1. bimolecular gas-phase exchange VOCl₃ + BH₃ → VH(O)Cl₂ + BH₂Cl: ωB97X-D3(BJ) d(V–H) of the new bond in the first product 1.59 Å, V–H Mayer bond order in the first product (new bond) 0.93, Hirshfeld atomic charge of vanadium in product 1 0.46 e
2. bimolecular gas-phase exchange VCl₄ + AlH₃ → VHCl₃ + AlH₂Cl: ωB97X-D3(BJ) d(V–H) of the new bond in the first product 1.58 Å, V–H Mayer bond order in the first product (new bond) 0.96, Hirshfeld atomic charge of vanadium in product 1 0.35 e, new Al–Cl bond length in the second product 2.10 Å, Al-Cl Mayer BO (bond formed, product 2) 1.18, partial atomic charge of aluminum in the second product (Hirshfeld method) 0.52 e